DFT results

We ran PET-OMat-S (machine-learned potential) on CoCuSn2 (No. 164) and found that its E_form is -0.03 eV per atom.

When a neutral S vacancy (next to 1 Ga, 1 Mg and 2 Y) in MgYGaS4 (Imma) (28-atom cell) is calculated with r2SCAN, the average outward breathing displacement of the defect's nearest neighbours is -0.033 angstrom and the maximum change in position of a host atom is 0.583 angstrom.